transition-state theory on optB88-vdW//r2SCAN+rVV10 run on amorphous HfO₂ with 6.7 OH/nm², MoO2Cl2 adsorbed on a full inhibitor layer of aniline (bound by aniline + OH* → C6H6N* + H2O; 4.2 per nm²), 1.19 nm² cell (remark: not checked against measurements; one patch of a glass that a learned potential made; with estimated vibrations) finished: base-10 logarithm of the rate constant for desorption of the intact molecule in s⁻¹ at 250 °C = 12.2
transition-state theory on rev-vdW-DF2//r2SCAN+rVV10 run on NH₂/NH-terminated amorphous Si₃N₄ (4.3 NH₂/nm², 4.3 NH/nm²), Mo(CO)6 adsorbed on a full inhibitor layer of butanal (bound by butanal → C4H8O*; 0.9 per nm²), 1.16 nm² cell (remark: not checked against measurements; one patch of a glass that a learned potential made; the slab has a lower form; with estimated vibrations) finished: base-10 logarithm of the rate constant for desorption of the intact molecule in s⁻¹ at 150 °C = 12.3